Calculated properties

Formula	Case	Method	Remark	Result
bare W(110)	reaction Et2S → C4H9S* + H* (by C-H scission; Et2S = diethyl sulfide), 1.13 nm² cell, gas at 10 Pa	transition-state theory on r2SCAN+rVV10	this method missed its lab check on sticking probabilities	Arrhenius activation energy of the reaction from the adsorbed state (250 °C) 0.47 eV; log10 of the prefactor of the reaction from the adsorbed state in s⁻¹ (250 °C) 12.2; log10 of the rate constant of the reaction from the adsorbed state in s⁻¹ (250 °C) 7.6; log10 of the reverse rate constant in s⁻¹ (250 °C) 0.2; log10 of the reaction probability per collision (250 °C) 0.0
amorphous oxide of In and Ga in the atomic ratio 1:2	O atom (bonded to 1 In and 2 Ga; 2.75 Å from the defect) at an O vacancy holding one H (charge +1; as H on metal; the missing O was bonded to 2 In and 1 Ga; nearest metals Ga at 1.9 Å, In at 2.2 Å, In at 2.4 Å, Ga at 3.0 Å and Ga at 3.4 Å)	r2SCAN	such values missed their lab check; a learned potential made the glass	quadrupole coupling C_Q of ¹⁷O 6.33 MHz; field-gradient asymmetry η 0.46